First-principles data

BLYP gives the (110) surface of zinc-blende AlN (15.5 Å film) a valence band maximum below the vacuum level of 5.28 eV. As measured, AlN (P63mc) has an ionisation energy of 9.5 eV (air-exposed epitaxial film, unchanged after sputter and anneal, synchrotron ARUPS). DFT (LDA) gives a sheet of WSTe [R3m] (1 layer) (remark: doubtful) a valence band maximum below the vacuum level of 4.40 eV. DFT-r2SCAN gives a neutral H interstitial in Zn3Al2SnO8 [Cm] (28-atom cell) a maximum displacement of a host atom from its unrelaxed position of 0.432 Å. r2SCAN+rVV10 predicts that the point defect V(Ta)× in WTaSSe₃ [P3m1, No. 156] (24-atom cell) has a DOS near E_F (about ±0.4 eV) of 0.224 states/eV per atom. DFT-r2SCAN predicts that the (001) surface of wolframite-type WMnO₄ (10.0 Å film) has an E_vac − E_CBM of 4.15 eV. MACE-MPA-0 (machine-learned potential) gives W substituting for Ta in TaVC2 [R-3m] (1 in 7) a substitution energy of 1.48 eV. DFT-PBEsol predicts that the point defect Sn(As) in ZnSiAsBi [R3m, No. 160] (1 in 7) has a unit-cell edge length a of 4.183 Å, a unit-cell parameter c of 20.61 Å, an average of the 4 shortest interatomic distances from the doping site of 2.567 Å and an atomic volume change ΔΩ/Ω_0 of 1.591 %. MACE-MPA-0 (machine-learned potential) predicts that the point defect Ta(Hf) (site 1 of 2) in Hf₂GeSiO₈ [I4̄, No. 82] (1 in 4) has a substitution energy of 2.16 eV. DFT-PBEsol predicts that the (100) surface of Ti₂SiGe [Pmn2₁, No. 31] (9.2 Å film) has an E_surf of 1.92 J/m². DFT-r2SCAN predicts that a neutral I vacancy (site 1 of 3) in NaAlI4 [Pnma] (24-atom cell) has a maximum displacement of a host atom from its unrelaxed position of 0.208 Å. DFT-PBEsol gives Sc₃YB₈ [P6/mmm, No. 191] a volume per atom of 10.3 Å³/atom. DFT-PBEsol predicts that Mg₂Cd₂S₃Te [Pm, No. 6] (remark: doubtful) has a static dielectric constant κ of 8.7.